Computed values

1. diamond-cubic Ge, complex formed by a substitutional N atom and a substitutional Sn atom, lowest-energy configuration for each charge state: DD-r²SCAN lowest principal value of the elastic dipole tensor for q = +1, EF = E_VBM (positive = expansive) -6.5 eV, intermediate principal value of the force dipole tensor (elastic dipole, positive for dilation of the crystal) in the +1 charge state, EF at the valence band top -6.5 eV, P_max(q = +1, EF = E_VBM), largest eigenvalue of the elastic dipole tensor (positive = expansion) -5.9 eV
2. the aqueous cleavage of the Si-N bond of Si(CH3)2(NH2)-NHSiH3 (a cluster model of SiCN) by HF with HCl, 3 further explicit waters, etchant at 1 mol/L, its parts already together, associative path: r²SCAN-D4/SMD//B3LYP-D4 (remark: this method missed its lab check; ωB97M-V's Si-N barriers are far below those from measured etch rates) ΔG‡(25 °C, largest rise from reactants or any earlier minimum) 32.6 kJ mol⁻¹, log10(k_Eyring/s⁻¹) per bond at 25 °C with 1 mol/L pre-associated etchant 7.1
3. amorphous In-Zn oxide (In:Zn = 2:1), O atom (neighbours In at 2.06 Å (which has 6 O), In at 2.10 Å (5 O), In at 2.15 Å (6 O)), defect-free, quenched sample 1, 1 eV broadening, energy scale calibrated to ZnO's measured peak: r²SCAN with half a core hole (remark: such values missed their lab check; a learned potential made the glass) O K-edge absorption onset at a cross section of 0.25 Mb 530.88 eV, intensity-weighted mean energy of the O K-edge absorption (528–548 eV) 538.29 eV, 1st peak energy in O K-XANES (of 3 peaks) 533.0 eV, energy position of oxygen K-edge XANES peak 2 of 3 536.8 eV, hν at O K-edge XAS peak 3 of 3 539.4 eV
4. wurtzite GaN (P63mc), Sn on Ga's site next to a vacancy of Ga, charge 0, spin 1, about Cs symmetry, nucleus: Ga with 4 N at 1.92 to 1.96 Å, 1.92 Å from the atom with the most spin, mean of 2 alike: HSE06 CQ(⁶⁹Ga) 11.6 MHz, EFG asymmetry (Vxx − Vyy)/Vzz 0.40, net spin within the atom's Voronoi cell -0.005 electrons, atomic s spin population ρs (PAW sphere) -0.006 electrons, Np↑ − Np↓ in the atom's PAW sphere -0.011 electrons, d-orbital spin population in the atom's PAW sphere 0.009 electrons